DFT results

ordered ZnSe0.75Te0.25 (P3m1, trigonal)
functional: GGA-PBE
directionally averaged hole effective mass (harmonic mean): 0.245 mₑ

AlGaO3 (Cm, monoclinic), uniaxially strained by +1% along [010]
functional: GGA-PBE
directionally averaged hole effective mass (harmonic mean): 3.617 mₑ
E_strain: 0.833 meV atom⁻¹
uniaxial stress σ (positive in tension): 2.789 GPa

CaO3Ti (Pm-3m, cubic), using the PbTiO3 cell parameters
functional: GGA-PBEsol
remark: doubtful
directionally averaged hole effective mass (harmonic mean): 1.272 mₑ

Cd3MgSe7Zn3 (R3m, rhombohedral), +3% biaxial strain parallel to (0001)
functional: LDA
directionally averaged hole effective mass (harmonic mean): 0.618 mₑ
E_strain: 13.44 meV atom⁻¹
average in-plane normal stress (+ tensile, − compressive): 2.809 GPa